Computed values

formula  symmetry  system  theory  remark  result
Mg3SeTe2  P3m1, #156  -  PET-OMat-S+D3(BJ) (machine-learned potential)  -  average volume per atom 30.5 Å^3/atom
CMo3NTa  Cm, #8  -  DFT (r2SCAN)  -  formation energy per atom -0.31 eV/atom
IrNi3Si2  P-3m1, #164  -  PET-OMat-S (machine-learned potential)  -  average volume per atom 11.6 Å^3/atom
ordered Al1.5Ga0.5Se3  R3, #146  -  DFT-PBE  -  formation energy per atom -0.68 eV/atom
C6NbTa5  Pmmm, #47  -3% (001) biaxial strain  DFT-PBE  -  density of states within about 0.4 eV of the Fermi energy 0.301 states/eV per atom; strain energy 46.92 meV/atom; direction-averaged in-plane stress σip (positive for tension) -23.24 GPa
Pb2SeTe  R-3m  -  DFT-PBEsol  -  average volume per atom 30.6 Å^3/atom
La4Mn3FeSi4  Pmm2  +3% biaxial strain in the (001) plane  PW91  -  density of states within about 0.4 eV of the Fermi energy 1.036 states/eV per atom; spin polarization near the Fermi level -33.98 %; largest on-site spin moment 1.719 μ_B
O6PbSrTi2  Fm-3m, #225  -  DFT-PBEsol  -  electron band mass 0.59 m₀
ordered HfS1.5Se0.5  P3m1, #156  -3% (0001) biaxial strain  PBE+D3(BJ)  -  strain energy 23.06 meV/atom; direction-averaged in-plane stress σip (positive for tension) -5.421 GPa
HfSe2  -  sheet, on the lattice of HfS2  hybrid DFT (HSE06)  -  theoretical band gap Eg 0.84 eV
AlB2-type VB2  P6/mmm  -  DFT (r2SCAN)  without LO-TO splitting  highest-frequency Γ mode without LO–TO splitting 937 cm-1
ordered Mg0.5Zn0.5O  P4/mmm, #123  ε_[100] = +1%, uniaxial  DFT-PBE  -  electron band mass 0.25 m₀